compound, case, theory, remark, quadrupole coupling C_Q of ⁶⁷Zn [MHz], field-gradient asymmetry η
non-crystalline InGaZnO4 formed by cooling at 3 kelvin per picosecond, "Zn atom (bonded to 4 O at 1.85 to 2.08 Å), defect-free, melt-quenched sample 5", r2SCAN meta-GGA, such values missed their lab check; a learned potential made the glass, -27.3, 0.70